hybrid DFT (HSE06) run on orthorhombic Ba2SiSe4 (space group Ama2), Ga_{Si}, site fraction 1/4 finished: calculated widest band gap in the vicinity of the Fermi level = 3.438 eV, calculated energy of the lowest unoccupied state relative to the highest occupied state = 0.000 eV